Computed values

r2SCAN+D3(BJ) run on As2SSe2 [C2/m, monoclinic] finished: lowest zone-center optical phonon frequency (negative if imaginary) = 42.81 cm^-1
PBEsol+U run on SnZnCu2Se4 [I-42m, tetragonal], uniaxial strain ∥ [110]: -1.6% (remark: doubtful: the gap is so narrow that the bands may be crossed or inverted) finished: calculated minimum direct energy gap = 0.051 eV [observed: unstrained SnZnCu2Se4 (tetragonal, I-4): band gap = 1.0 eV]
HSE06 run on Cu4Au [I4/mmm, tetragonal] finished: DOS near EF (about ±0.2 eV) = 0.248 states/eV per atom
PBEsol run on Sc2GaAlN4 [P3m1] finished: Debye temperature ΘD from the average sound velocity = 568.1 K
r2SCAN+SOC run on Au2Ag2La [Immm, orthorhombic] finished: formation energy from the elements = -0.46 eV atom⁻¹
PBEsol run on InNaCl4 [I-4, tetragonal] finished: formation energy from the elements = -1.33 eV atom⁻¹
LDA run on AlInP2 [P3m1, trigonal], -1.5% isotropic strain within the (0001) plane finished: E(ε) − E(0) = 5.708 meV atom⁻¹, mean in-plane stress (negative in compression) = -2.653 GPa
r2SCAN+SOC run on AlGa4AgS8 [P-42m, tetragonal] finished: mean atomic volume = 21.8 Å^3/atom
PET-MAD-S 1.6 (machine-learned potential) run on Ge7Sn3 [Imm2] (remark: without LO-TO splitting) finished: highest-frequency Γ mode without LO–TO splitting = 259 cm^-1
DD-r2SCANH run on GaAl4Sb4As [Imm2, orthorhombic] finished: calculated VBM–CBM gap = 1.43 eV
r2SCAN run on rock-salt TiN [Fm-3m] finished: DOS near EF (about ±0.4 eV) = 0.409 states/eV per atom, maximum zone-centre phonon frequency ω_max of the modelled cell = 566.2 cm^-1
PBEsol run on CdMg4S5 [I-4m2, tetragonal] finished: effective mass of electrons = 0.24 m0
optPBE-vdW run on Hg4STe3 [R3m, rhombohedral], same cell size and shape as Cd4STe3 finished: DOS near EF (about ±0.2 eV) = 0.070 states/eV per atom
HSEsol run on Cu2Ba [P6/mmm, hexagonal], same cell size and shape as BaAu2 finished: lowest zone-center optical phonon frequency (negative if imaginary) = 62.09 cm^-1
DD-r2SCANH run on AlAsO4 [Cmcm, orthorhombic], same cell size and shape as AlPO4 finished: calculated VBM–CBM gap = 7.39 eV
MACE-MPA-0 (machine-learned potential) run on Zr4Pt3HfN2 [Fmmm, orthorhombic] (remark: doubtful: it relaxed to a cell whose proportions differ from the given one's by over 8%) finished: Hill shear modulus = 45.46 GPa, Hill Young's modulus EH = 124.0 GPa, νH = 0.364, speed of sound (longitudinal, polycrystalline) = 4.277 km s⁻¹, aggregate shear-wave velocity VS = 1.979 km s⁻¹, Debye temperature ΘD from the average sound velocity = 260.4 K
PBEsol run on Cd4MgTe2Se3 [P1, triclinic], same cell size and shape as MgZn4Te2Se3 finished: mean nearest-neighbour distance = 2.491 Å, mean bond length between the Cd site and its 4 nearest neighbours = 2.567 Å
PET-OMat-S (machine-learned potential) run on Au2AgSn [P4/mmm] finished: formation energy from the elements = -0.10 eV atom⁻¹
PET-OMat-S (machine-learned potential) run on AgIrCaBaN [Imma, orthorhombic], -0.5% isotropic strain within the (001) plane (remark: without LO-TO splitting) finished: highest-frequency Γ mode without LO–TO splitting = 845 cm^-1
PBEsol+DMFT run on Hf2Nb3N4 [P-3m1] finished: calculated VBM–CBM gap = 0.00 eV
HSE06 run on Al4AsSe3 [I4/mmm, tetragonal], same cell size and shape as Al4AsS3 finished: calculated VBM–CBM gap = 0.00 eV
r2SCAN run on Zr4Lu [I4/m, tetragonal], same cell size and shape as ScZr4 (remark: doubtful) finished: Drude ħω_p (c-axis component) = 4.825 eV, ρλ along the c-axis = 8.089 10⁻¹⁶ Ω m²
PBEsol run on BaH2CdO2Cl2 [P3m1, trigonal] finished: calculated minimum direct energy gap = 3.178 eV
r2SCAN run on Cd2ZnMg3Cl6 [C2/m, monoclinic] (remark: doubtful: it relaxed to a cell whose proportions differ from the given one's by over 8%) finished: calculated VBM–CBM gap = 0.34 eV